Simulation summary

Calculations on an O atom (bonded to 3 In and 1 Ga; 2.63 Å from the defect) at an O vacancy holding one H (charge -1; as H on metal; the missing O was bonded to 1 In, 1 Ga and 1 Zn; nearest metals In at 1.8 Å, Zn at 1.9 Å, Ga at 2.1 Å, In at 2.7 Å and In at 3.5 Å) in amorphous InGaZnO4 (a-InGaZnO4) with HSE06 on r²SCAN geometries (remark: such values missed their lab check; a learned potential made the glass; it may ionize in a larger cell; metals trap two of the electrons, and in HSE06 such forms are almost never as stable as charge +1) yield an oxygen-17 quadrupolar coupling C_Q of 3.11 MHz.